formula; system; theory; remark; result
Si(100)-(2×1), with one Br on each dimer atom; etch step (*Si)2(*SiBr)SiBr + H2O(g) + H2O(g) → (*Si)2(*SiBr)Si(OH) + HBr(g) + H2O(g) (H2O replacing Br, with a second H2O as the proton's relay), 1.18 nm² cell; r2SCAN+rVV10; -; post-reaction outward dipole of the simulation cell minus that of the pre-reaction surface (any gas-phase product excluded) 0.00 e Å
H-terminated Ge(110) (one H per surface Ge atom); "etch step (*Ge)(*GeH)GeBr2 + HBr(g) → (*Ge)GeBr3 + *GeH2 (HBr breaking the Ge-Ge chain bond; once the site has reacted with 1 HBr), periodic slab with a lateral area of 1.36 nm²"; r2SCAN+rVV10; other bonds change too; "change in outward dipole moment per cell from the initial surface to the transition state -0.55 e Å; Hirshfeld (stockholder) charge of the reacting bromine atom in the activated complex -0.11 e; Hirshfeld (stockholder) charge of the reacting hydrogen atom in the activated complex -0.01 e"